Calculated properties

compound, symmetry, method, electronic permittivity by r2SCAN, experiment
La₃BN₄, R-3c, r²SCAN, 7.57, -
KLiCd3S4, R3m, r²SCAN, 4.73, -
Li₄TlY₃O₈, P-4m2, r²SCAN, 4.11, -
NaBiAl₂O₆, R3, r²SCAN, 4.25, -
LiBO2, Pca21, r²SCAN, 2.81, -
K2Cd(N3)4, I-4, r²SCAN, 2.48, -
B₃SeS₄, P2₁/m, r²SCAN, 4.61, -
Hf2N2S, P-3m1, r²SCAN, 7.92, -
potassium magnesium phosphate (KMgPO₄), I-4, r²SCAN, 2.19, -
chalcopyrite-type zinc silicon phosphide, -, r²SCAN, 9.49, "electronic permittivity 9.26 (in the basal plane, 300 K, infrared reflectivity)"
CaIn2P2, P63/mmc, r²SCAN, 10.02, -
RbAlH₂, Pnma, r²SCAN, 4.97, -